Computed values

formula  symmetry  case  functional  result
Zn4InPbSi2As8  Amm2, orthorhombic  -  r²SCAN  average volume per atom 24 Å^3/atom
Ni5Al  -  film with its surfaces parallel to the (010) planes, film thickness ~11 Å, {110}-oriented with respect to the parent cubic axes  PBEsol  work function 4.6 eV